DFT results

ωB97M(2)//PBE0-D3(BJ) gives the gas-phase reaction GeH3(NCO) → GeH2 + HNCO (remark: not checked against measurements) a single-step enthalpy barrier at 298 K of 255.8 kJ/mol. ωB97M-V/SMD//B3LYP-D4 with no outer waters predicts that the aqueous speciation reaction [TaO(OH)3(H2O)2] + HF = [TaF(OH)4(H2O)] + H2O (remark: not checked against measurements, and ωB97M-V/SMD's mean absolute error on binding constants is 8.1 log units) has a log Keq at 25 °C of 11.1 and a standard reaction free energy ΔG° at 25 °C of -63.2 kJ/mol. r²SCAN-D4//ωB97X-D3(BJ) predicts that the appearance of Cl⁺ from gaseous GeCl2(CO) under electron impact (co-products: GeCl(CO) + 2 e⁻) (remark: not checked against measurements) has a minimum energy thermochemically required for the reaction at 0 K of 16.54 eV. transition-state theory on HSE06-D3(BJ)//r²SCAN+rVV10 predicts that the reaction [C2H3O2]* + MoCl5 → Cl* + [C2H3O2]MoCl4* at a full inhibitor layer of acetic acid (bound by AcOH + OH* → C2H3O2* + H2O; 5.4 per nm²) on a-Al2O3 (7.2 OH/nm²) (1.11 nm² cell, gas at 10 Pa) (remark: not checked against measurements; an unconfirmed saddle; one patch of a glass that a learned potential made; other bonds change too; the product can fall back, so it assumes a further step that takes 1 s; the reference layer relaxed to a lower form; the slab has a lower form; with estimated vibrations) has a log₁₀ of the net reaction rate per surface site (s⁻¹) at 250 °C, side reactions ignored of -14.8, a log₁₀ of the net reaction rate per surface site (s⁻¹) at 400 °C, side reactions ignored of -15.0 and a log₁₀ of the net reaction rate per surface site (s⁻¹) at 550 °C, side reactions ignored of -15.1.